Calculated properties

r²SCAN+rVV10 run on isolated GaN(0001) slab of 6 cation planes built from the P6_3mc wurtzite phase, 2 by 2 cell, the positive face taking up 3 Cl⁻ and the negative face the same number of H⁺ for every 35 Å² (remark: not checked against measurements) finished: surface stress along the cell's 6.37 Å edge (positive if tensile) = 0.21 N/m, surface stress perpendicular to the cell's 6.37 Å edge (positive if tensile) = 0.51 N/m, magnitude of the shear surface stress along the cell's 6.37 Å edge = 0.26 N/m
DFT-PBEsol run on vanadium- and nitrogen-doped tetragonal Hf₀.₅Zr₀.₅O₂ (space group P42/nmc) with V on 12.5% of the cation sites and N on 6.25% of the anion sites, zero stress, one Hf₁₄Zr₁₄V₄O₆₀N₄ special quasirandom structure (SQS) (remark: not checked against measurements; the tetragonal cell is distorted, and is tetragonal only on average) finished: shortest edge of the pseudocubic cell = 5.037 Å, middle edge of the pseudocubic cell = 5.043 Å, longest edge of the pseudocubic cell = 5.219 Å
PBEsol (partly with r²SCAN force constants) + T-matrix and Boltzmann transport run on β-Si₃N₄, Zn at the Si position, defect charge -2, concentration 1e20 cm⁻³, carrier-phonon scattering not included (remark: the same calculation in r2SCAN missed its lab check on dopants that give free carriers; the defect's scattering is probably a little low; this method makes the pure crystal's conductivity far too high) finished: mean phonon-defect scattering rate (2 THz) = 2.0 ns⁻¹, mean phonon-defect scattering rate (3 THz) = 33 ns⁻¹, mean phonon-defect scattering rate (4 THz) = 180 ns⁻¹, mean phonon-defect scattering rate (6 THz) = 170 ns⁻¹, mean phonon-defect scattering rate (8 THz) = 170 ns⁻¹, mean phonon-defect scattering rate (12 THz) = 130 ns⁻¹
DFT-HSE06 run on W_In-H complex near the a-HfO₂/a-In₃GaZn₂O₈ interface, 3.0 Å into the a-In₃GaZn₂O₈ from interface 1 (remark: one site in one model; the passivant doesn't stay bonded at the defect; not checked against measurements) finished: binding energy (positive if bound) relative to interstitial H 6.3 Å into the amorphous In3GaZn2O8 (Fermi level at the VBM of amorphous In3GaZn2O8) = -0.30 eV, binding energy (positive if bound) relative to interstitial H 6.3 Å into the amorphous In3GaZn2O8 (Fermi level at mid-gap of amorphous In3GaZn2O8) = -0.30 eV, binding energy (positive if bound) relative to interstitial H 6.3 Å into the amorphous In3GaZn2O8 (Fermi level at the CBM of amorphous In3GaZn2O8) = -0.57 eV
r²SCAN-D4//ωB97X-D3(BJ) run on gas-phase ion-pair formation e⁻ + GaMe3(AsH3) → GaMe2(AsH3)⁺ + CH3⁻ + e⁻ (remark: not checked against measurements) finished: thermochemical threshold energy at 0 K = 8.45 eV
scalar-relativistic r²SCAN run on an isolated pair of neutral Y and Tl atoms, lowest electronic state found, relative to the separate atoms (remark: not checked against measurements) finished: interaction energy (0.8 Å apart) = 714.7 eV, interaction energy (0.9 Å apart) = 439.1 eV, interaction energy (1 Å apart) = 277.2 eV
r²SCAN + defect scattering theory run on NiSi in Pnma, Pd at the Si position (remark: not checked against measurements) finished: residual resistivity in the dilute limit (averaged over directions) = 12.4 μΩ cm per at.%, residual resistivity in the dilute limit (along a) = 9.20 μΩ cm per at.%, residual resistivity in the dilute limit (along b) = 12.5 μΩ cm per at.%, residual resistivity in the dilute limit (along c) = 15.6 μΩ cm per at.%
r²SCAN+rVV10 run on a single Co adatom on bare CoSi2(111), ending in a Si-Co-Si trilayer (remark: this method missed its lab check on barriers) finished: hopping diffusion barrier in the easiest direction = 1.720 eV
r²SCAN-D4/SMD//B3LYP-D4 run on hydrolytic Si–N scission by liquid H2O in a Si(NH₂)₂F-NHSiH₃ cluster representing silicon nitride, 1 further explicit water, in pure water, associative path (remark: this method missed its lab check; the change with temperature is unreliable; ωB97M-V's Si-N barriers are far below those from measured etch rates) finished: log10 of the Eyring rate per bond in s⁻¹ (80 °C, in pure water) = 3.3, log10 of the Eyring rate per bond in s⁻¹ (160 °C, in pure water) = 3.5
LAK on r²SCAN geometries run on amorphous In-Ga-Zn-O (In:Ga:Zn = 2:2:1), O atom (bonded to 1 In and 2 Ga; 3.29 Å from the defect) at interstitial H (charge +1; as a hydroxyl; nearest metals In at 2.6 Å, Ga at 2.6 Å, In at 2.7 Å, Ga at 2.7 Å and Ga at 3.0 Å) (remark: such values missed their lab check; a learned potential made the glass) finished: quadrupole coupling C_Q of ¹⁷O = 5.13 MHz
a mean-field microkinetic model on r²SCAN+rVV10//rev-vdW-DF2 (worse than guessing on published processes) run on thermal atomic layer deposition of Al₃Ta from TaCl₅ followed by AlH(CH₃)₂ on the Al-terminated Al₃Ta(110) surface, doses: 10 Pa for 2 s then 100 Pa for 10 s, with 5 s purges (remark: this model missed its lab check; saturation is unsure, as dense layers rebuild the surface; growth, off the film's composition, with solid TaC favoured; the co-reactant alone keeps depositing its own metal) finished: net Al growth per cycle (200 °C) = 0.056 atoms/nm², net Ta growth per cycle (200 °C) = 0.60 atoms/nm²
LAK on r²SCAN geometries run on amorphous In-Ga-Zn-O (In:Ga:Zn = 1:3:2), O atom (bonded to 2 Ga and 1 Zn; 2.61 Å from the defect) at an O vacancy holding two H (charge +2; as one H on metal and a hydroxyl; the missing O was bonded to 1 In, 1 Ga and 2 Zn; nearest metals Ga at 1.7 Å, Zn at 2.1 Å, Zn at 2.3 Å, In at 2.8 Å and Ga at 3.5 Å) (remark: such values missed their lab check; a learned potential made the glass) finished: quadrupole coupling C_Q of ¹⁷O = 5.22 MHz
optB88-vdW//r²SCAN+rVV10 run on bare Ru(0001), reaction Ru(cymene)(chd) → Ru(cymene)* + chd* (Ru(cymene)(chd) = (1,3-cyclohexadiene)(p-cymene)ruthenium) at a full inhibitor layer of bis(dimethylamino)dimethylsilane (bound by SiMe2(NMe2)2 → SiC6H17N2* + ½ H2; 1.9 per nm²), 1.57 nm² cell (remark: not checked against measurements; the inhibitors move aside, over an unknown barrier; the top may be a constrained point on the way into the layer) finished: transition-state energy (relative to the separated reactants) = 3.85 eV, shift of the transition-state energy by the inhibitor (inhibited less uninhibited surface, each at its best site) = 5.91 eV
ωB97X-D3(BJ) run on gaseous ZnCl2(NHMe2), name: dichloro(dimethylamine)zinc finished: zero-point energy = 2.678 eV
harmonic transition-state theory on RPBE//rev-vdW-DF2 run on elementary step *AlH → *Al + *H on Cu(111) finished: log10 of the forward rate constant in s⁻¹ (200 °C) = 5.7, log10 of the forward rate constant in s⁻¹ (300 °C) = 7.0, log10 of the forward rate constant in s⁻¹ (400 °C) = 7.9, log10 of the backward rate constant in s⁻¹ (300 °C, per site at unit coverages) = 10.8
r²SCAN+rVV10 run on hydroxylated α-cristobalite SiO₂(101) with 4.9 single silanols per nm², reaction O-H* + Ir(EtCp)(cod) → O-Ir(cod)* + EtCpH (first ligand exchange; cod = 1,5-cyclooctadiene), 1.63 nm² surface cell finished: zero-point correction to the adsorption energy before reaction = 0.01 eV, zero-point correction to the reaction energy (from the separated reactants to the separated products) = -0.03 eV